Calculations on rhombohedral Ra₄BiP₃H₄ in No. 160 with rMS-RPBEl yield a ΔEf of -0.6 eV/atom.

Calculations on monoclinic In₂Al₂N₃Sb in No. 8 with SevenNet-l3i5 (machine-learned potential) yield a ΔEf of -0.2 eV/atom.